Y4Sb3 (211) surface (space group I-43d, cubic), Y termination above Y and Sb by r2SCAN+rVV10 => workfunction 2.79 eV
Ba9In4 (110) surface (space group I4/m, tetragonal), half a layer of Ba termination above Ba and In by r2SCAN meta-GGA => workfunction 2.23 eV